First-principles data

1. tetragonal Mg<sub>4</sub>AlSn in P4/mmm, Hg substitutional on Al (Hg<sub>Al</sub>), on 1 of 4 sublattice sites: r2SCAN substitutional energy -0.90 eV
2. hexagonal perovskite barium nickel trioxide, Al substitutional on Ni (Al<sub>Ni</sub>), on 1 of 6 sublattice sites: r2SCAN (remark: doubtful) substitutional energy -3.84 eV